compound	space group	case	method	remark	result
cubic Y₂O₃	-	germanium–germanium defect pair (Ge_Y–Ge_Y), charge -2, on the Y site with 6 O at 2.25 to 2.33 Å and the Y site with 6 O at 2.28 Å	r²SCAN	-	average Bader charge of 2 Y atoms 4.6 Å from the defect center 2.19 e; Bader partial charge q on one yttrium atom lying 4.8 Å from the defect center 2.20 e; Bader partial charge q on one yttrium atom lying 4.9 Å from the defect center 2.19 e
NbN (niobium nitride)	P6̄m2	vacancy-mediated indium diffusion, on Nb's site, paired with a vacancy of Nb, rich limits set by the pure elements or spontaneous vacancies, ignoring other compounds	PBEsol on r2SCAN geometries	the same calculation in r2SCAN missed its lab check; diffusion in real samples may be far faster	activation energy for diffusion including vacancy formation in the niobium-rich limit 6.36 eV; activation energy for diffusion including vacancy formation in the nitrogen-rich limit 3.70 eV
aqueous conversion of [RuO3(C2H5NO2)(H2O)] (trigonal bipyramidal, triplet, ligand bound by 1 amine N, protonated at carboxyl O) to [RuO2(C2H5NO2)(OH)2] (trigonal bipyramidal, singlet, ligand bound by 1 carboxyl O, protonated at amine N)	-	balanced by liquid water; ligand, in any protonation state: glycinate	ωB97M-V/SMD//B3LYP-D4 with no outer waters	not checked against measurements	standard Gibbs energy change at 25 °C 0.9 kJ mol⁻¹
gaseous GaCl2(NiPr2)	-	name: dichloro(diisopropylamido)gallium	r2SCAN-D4//ωB97X-D3(BJ)	not checked against measurements	electron affinity E(optimized neutral) − E(optimized anion) 1.27 eV; anion VDE 2.27 eV
ordered AlSb₀.₇₅As₀.₂₅	P4̄3m	iodine-for-arsenic substitution (I_As), an ordered alloy	r2SCAN+rVV10 with HSE06 band edges	a further charge may be stable	maximum stable charge state 2 e; minimum stable charge state 0.00 e
surface reaction Si₃H₈_ad → SiH₃SiH₂SiH₂_ad + H_ad on Si-terminated WSi₂(112) (tetragonal phase) in the presence of 6.4 coadsorbed Br per nm²	-	1.24 nm² cell	optB88-vdW//rev-vdW-DF2	the same calculation in rev-vdW-DF2 missed its lab check on clean surfaces' barriers; the surface itself rearranges; the layer has a lower arrangement that the search missed; the layer rearranges into a higher form than its reference, and a lower one may exist; the saddle is mainly another motion than the bond's breaking	reaction barrier measured from the adsorbed reactant 1.42 eV
reaction Mo(CH2CHCH2)Cp(CO)2* → MoCp(CO)2* + CH2CHCH2* on Mo(111)	-	-	harmonic transition-state theory on rev-vdW-DF2	this method missed its lab check on barriers; the barrier may be far too high, as the path may not begin at the reactant's lowest pose	log10 k_fwd (s⁻¹) at 200 °C 0.7; log10 k_fwd (s⁻¹) at 300 °C 3.2; log10 k_fwd (s⁻¹) at 400 °C 4.9
layered hexagonal (held flat) Al0.75Sc0.25N with Hf on 6.25% of the cation sites and compensating vacancies on 2.08% of the cation sites	-	clamped to the wurtzite phase's (0001) plane at -3% biaxial strain, one quasi-random Al32Sc12Hf3N48 cell	r2SCAN+rVV10	-	average Bader charge per Al atom 2.51 e; average Bader charge per Sc atom 1.85 e; average Bader charge per Hf atom 2.33 e; average Bader charge per N atom -2.28 e
w-GaN:In with In at 8.33% of cation sites	-	(0001) film at +1% biaxial strain, one quasi-random Ga44In4N48 cell, lowest unconstrained path found for polarization reversal in 48 formula units	HSE06 on r2SCAN+rVV10 geometries	-	calculated E_gap (at the transition state) 2.72 eV
hydroxylated m-HfO₂(1̄11) surface with 2.3 nm⁻² terminal and 2.3 nm⁻² bridging OH	-	reaction O-H* + SnI4 → O-SnI3* + HI (first ligand exchange), 1.31 nm² cell	HSE06-D3(BJ)//r2SCAN+rVV10	r2SCAN+rVV10 missed its lab check on barriers	forward barrier relative to an intermediate 1.08 eV; energy of the activated complex with the isolated reactants taken as zero -1.31 eV; backward barrier from an intermediate 0.96 eV; effective barrier with desorption included (largest climb from any state to a later one along the reaction path) 1.83 eV
amorphous In-Ga-Zn oxide (In:Ga:Zn = 3:2:1)	-	O atom (bonded to 2 In and 1 Zn; 3.59 Å from the defect) at an O vacancy (charge 0; the missing O was bonded to 1 In, 2 Ga and 1 Zn; nearest metals In at 1.6 Å, Ga at 1.6 Å, Ga at 2.7 Å, Zn at 3.1 Å and Ga at 3.2 Å)	LAK on r2SCAN geometries	such values missed their lab check; a learned potential made the glass; the structure isn't a minimum in HSE06	¹⁷O quadrupolar coupling constant C_Q 4.62 MHz
rhombohedral YOF	R3̄m	selenium-for-oxygen substitution (Se_O)	DD-RSH-CAM	a charge may not be stable; the carriers may be the host's own	zero-phonon line for hole capture in charge state -1 7.22 eV; Franck-Condon shift dFC for capture of a hole by a center of charge -1 1.24 eV; mean phonon energy ħω for hole capture at q = -1 59 meV; lower bound to the Huang-Rhys S factor for hole capture at a centre in charge state -1 21.1; classical NMP hole-capture barrier (initial charge state -1) 7.19 eV; emission maximum assuming radiative hole capture by a center of charge -1 5.98 eV
α-Al₂O₃	-	ruthenium interstitial (Ruᵢ), charge +3, spin 1/2, about C1 symmetry, nucleus: Al with 6 O at 1.85 to 1.99 Å, 3.37 Å from the atom with the most spin, the higher in isotropic coupling's size of 2 such	PBEsol on HSE06 geometries	-	Voronoi spin population of the atom 0.005 electrons
oxygen interstitial close to the amorphous Al₂O₃/amorphous InGa₃Zn₂O₈ interface	-	4.4 Å into the amorphous InGa3Zn2O8 from interface 1, bonded to 1 In + 2 O at charge +2, bonded to 1 Ga + 1 In + 1 Zn at charge -2	HSE06	one site in one model; the defect moves or rebonds away from this site; its depth differs with its charge; this method missed its lab check; includes rebonding	mass-weighted atomic displacement on charge capture or emission, ΔQ (0/-2) 15.0 amu^½ Å
hydroxylated monoclinic ZrO₂ (1̄11) facet with 4.5 μ-OH groups per nm²	-	Ru atom (bonded to 10 C) of intact adsorbed Ru(EtCp)2, coverage 0.75 per nm²	HSE06 ΔSCF on r2SCAN+rVV10 geometries	its lab check passed, but had no case like this; its calibration, in a metal, may not carry over; less sure for a transition metal in a compound	BE(Ru 3d5/2) relative to E_vac of the surface prior to adsorption (single-line experimental calibration) 285.05 eV
binding of F⁻ to [CeF₂(H₂O)₆]²⁺ in aqueous solution to form [CeF₃(H₂O)₅]⁺ and H₂O	-	-	PBE0-D3(BJ)/SMD//B3LYP-D4 with 12 explicit outer waters	the same calculation in ωB97M-V/SMD missed its lab check; the method's mean absolute error on like measurements is 3.3 log units	log₁₀ K_bind (25 °C) 5.6
4H-SiC (P63mc) with Se on 2.78% of the C sites (1.3×10²¹ cm⁻³)	-	periodic array of neutral dopants, site beside 4 Si (hexagonal), at the undoped r2SCAN lattice, site symmetry m, no spin-orbit coupling	HSE06 on r2SCAN geometries	not checked against measurements; another form is close in energy, and other methods may prefer it	change in energy with doping of the lowest level arising from valence band edge splitting -0.027 eV; share of the valence-band-edge spectral weight in the lowest split level 48 %; shift of the second-lowest VBM sublevel (doped − undoped) 0.044 eV; weight of the second-lowest split VBM level in the spectral function 43 %
non-crystalline In-Zn oxide of metal composition In:Zn = 5:1	-	O atom (bonded to 3 In and 1 Zn; 2.98 Å from the defect) at an O vacancy holding two H (charge 0; as two H on metals; the missing O was bonded to 3 In; nearest metals In at 2.0 Å, In at 2.1 Å, In at 2.2 Å, In at 3.3 Å and Zn at 3.3 Å)	r²SCAN	not checked against measurements; a learned potential made the glass; with the core hole its sign may differ	initial-state contribution to the O 1s binding energy shift from the average over O atoms in the defect-free film 0.67 eV; ΔEB(O 1s, initial state) with respect to the same site in the defect-free cell 0.37 eV
HMe-amd adsorbed on Ni/Si-terminated NiSi(010) (axes b < a < c)	-	HMe-amd: N,N'-dimethylacetamidine	detailed balance with unit sticking on r2SCAN+rVV10//rev-vdW-DF2	the same calculation in rev-vdW-DF2 missed its lab check on binding energies	base-10 logarithm of the desorption rate constant in s⁻¹ at 200 °C -8.2; base-10 logarithm of the desorption rate constant in s⁻¹ at 300 °C -3.3; base-10 logarithm of the desorption rate constant in s⁻¹ at 400 °C 0.1
clean Ru(0001)	-	band of the bend of CH bonded to two C and Ru (the 3rd highest in wavenumber of 7 such; 2 modes per cell) at the reacting site after the step RuCp2 → Ru(C5H5)* + C5H5*, 1.0 nm² cell	r2SCAN+rVV10	not checked against measurements; the product may have lower forms	IR band intensity per simulation cell (electric field along the surface normal) 0.0 km/mol
clean Co(0001)	-	surface Co atom (bonded to H and 9 Co, and to Si of the adsorbate; 0.1 Å above the adsorbate-free surface's top heavy atom; one of 4 alike) beside intact adsorbed Si2H6, coverage 1.19 per nm²	RPBE ΔSCF on r2SCAN+rVV10 geometries	its lab check passed, but had no case like this; partly dissociated, with a bond stretched by over 18%; its calibration, in a metal, may not carry over; at best metastable, as a reacted form is lower; about the mean of a spin-split line	Co 2p3/2 core-level binding energy relative to EF (calibrated against one experimental peak) 778.34 eV
amorphous In-Ga-Zn-O (In:Ga:Zn = 2:1:1)	-	O atom (bonded to 3 In and 1 Zn; 3.49 Å from the defect) at interstitial H (charge -1; as a hydroxyl; nearest metals Zn at 2.4 Å, Zn at 2.4 Å, Ga at 2.8 Å, In at 2.9 Å and Ga at 3.0 Å)	LAK on r2SCAN geometries	such values missed their lab check; a learned potential made the glass; it may ionize in a larger cell; metals trap two of the electrons, and in HSE06 such forms are almost never as stable as charge +1	¹⁷O quadrupolar coupling constant C_Q -0.73 MHz
W	Pm3̄n	A15 structure, in tension along [110], other stresses relaxed	RPBE	not checked against measurements; in r2SCAN an instability sets in before the peak	engineering tensile strain at peak stress 20 %
wurtzite ZnO	P63mc	Pb on Zn's site, neutral	PBEsol	-	lead–oxygen distance for the 3 closest oxygen neighbors 2.27 Å; Pb–O bond-stretching force constant (3 nearest O neighbours) 6.6 eV/Å²; separation between lead and its 4th closest neighboring oxygen atom 2.37 Å; k_stretch(Pb–O) for the 4th nearest O 4.2 eV/Å²